Simulation summary

LDA run on wurtzite GaN with Sc on 25% of the cation sites, (0001) film at -1% biaxial strain, one quasi-random Ga36Sc12N48 cell, single domain (remark: not checked against measurements) finished: piezoelectric modulus e33 = 1.29 C m⁻², piezoelectric modulus e31 = -0.61 C m⁻², piezoelectric modulus e15 = -0.35 C m⁻², thin-film piezoelectric stress constant e31,f (clamped) = -1.18 C m⁻²
DD-r2SCAN run on cubic boron nitride (BN) (F-43m), native boron interstitial, in its lowest form at each charge (remark: not checked against measurements) finished: transition level (+/3+) above Ev = 2.55 eV, pressure coefficient of the energy separation from the VBM up to the (+3/+1) level = 10 meV/GPa, pressure coefficient of the (+3/+1) transition level relative to the conduction band, as depth below the CBM = -6 meV/GPa
transition-state theory on r2SCAN+rVV10 run on Si0.5Ge0.5(100)-(2×1), with one H on each dimer atom, reaction Si-H* + SiH2Cl2 → Si-Cl* + SiH3Cl, 1.22 nm² cell, gas at 10 Pa (remark: this method missed its lab check on sticking probabilities; one random arrangement of the alloy; with estimated vibrations) finished: base-10 logarithm of the Arrhenius A factor for reaction from the adsorbed precursor state in s⁻¹ at 250 °C = 12.1, common logarithm of the forward reaction rate coefficient (per second, from the adsorbed state) at 250 °C = -1.9
RPBE//rev-vdW-DF2 run on the reaction RhCp(CO)2* → Rh(CO)2* + (Cp)* on Rh(111) precovered with 1.3 (Cp) per nm², 1.57 nm² cell (remark: DFT didn't follow the whole path; the clean surface's value is doubtful) finished: difference in gas-referenced transition-state energy between the covered and clean surfaces (covered − clean) = 0.30 eV
r2SCAN+rVV10 run on Bi single atom + 2 V_S (adjacent, both top layer) in free-standing 1H-WS2 monolayer, where it lands from below (remark: this method missed its lab check) finished: signed height from the midplane of the layer, positive above = -4.71 Å
transition-state theory on r2SCAN+rVV10 run on bare Mo(110) surface, reaction Et* → CH2=CH2* + H* (ligand's decomposition on a metal; following C2H6 → Et* + H), 1.12 nm² cell finished: log10 of k in 1/s for the activated step at a temperature of 100 °C = 10.3, log10 of k in 1/s for the activated step at a temperature of 200 °C = 10.9, log10 of k in 1/s for the activated step at a temperature of 300 °C = 11.3, log10 of k in 1/s for the activated step at a temperature of 400 °C = 11.6
RPBE run on single Ru adatom on Ta(110) with Al in a quarter of its top layer (remark: not checked against measurements; the added element's arrangement is assumed) finished: ΔE_hop, easy direction = 1.042 eV, Ea for exchange with a surface atom = 1.251 eV
r2SCAN-D4//PBE0-D3(BJ) run on gas-phase reaction [AlI3]2 → 2 AlI3 finished: enthalpy of dissociation at 298 K = 97.4 kJ/mol
CCSD(T)//ωB97X-D3(BJ) run on the gas-phase dissociation SiF2Cl2 → SiFCl2 + F (remark: not checked against measurements) finished: ΔE_diss(0 K) = 6.83 eV
r2SCAN run on layered hexagonal (held flat) AlN with Sc on 8.33% of the cation sites, clamped to the wurtzite phase's (0001) plane at -2% biaxial strain, one quasi-random Al44Sc4N48 cell (remark: not checked against measurements) finished: a-axis lattice constant = 3.082 Å, lattice constant c = 4.553 Å
LDA on r2SCAN+rVV10 geometries run on 180° polarization domain wall on the (010) plane of orthorhombic Hf0.5Zr0.5O2 (space group No. 29, Pca2_1), with the tetragonal pattern kept and the polar layers in register, cations ordered in planes that alternate along c (remark: not checked against measurements) finished: domain wall formation energy (DWE) = 397.3 mJ/m², energy barrier for rigid translation of the entire wall by one step, O crossing the cation plane = 523.8 mJ/m²
B2GP-PLYP-D3(BJ)//ωB97X-D3(BJ) run on gas-phase negative ion formation via e⁻ + CF3Cl → CF3 + Cl⁻ (remark: not checked against measurements) finished: 0 K thermochemical threshold energy = 0.04 eV